DFT results

| crystal | space group | case | functional | ¹³C isotropic hyperfine parameter a$_{iso}$ [MHz] | dipolar part of the ¹³C hyperfine interaction, (A∥ − A$_{iso}$)/2 [MHz] | site spin magnetisation (Voronoi-cell integration) [electrons] |
|---|---|---|---|---|---|---|
| carbon | Fd$\bar{3}$m, cubic | substitutional beryllium (Be$_\text{C}$), charge 0, spin 1, about Cs symmetry, nucleus: C with 4 C at 1.50 to 1.55 Å, 1.5 Å from the atom with the most spin, mean of 2 alike, the lower in isotropic coupling's size of 2 such | PBEsol on HSE06 geometries | -2.35 | 1.45 | 0.019 |
| 4H-silicon carbide | - | sulfur–carbon complex (S$_\text{C}$–C$_\text{i}$), 4H polytype, charge +1, spin 1/2, on the hexagonal site of C, about C1 symmetry, nucleus: C with 4 Si at 1.86 to 1.89 Å, 2.69 Å from the atom with the most spin | DD-PBE0 on HSE06 geometries | 25.4 | 3.00 | 0.028 |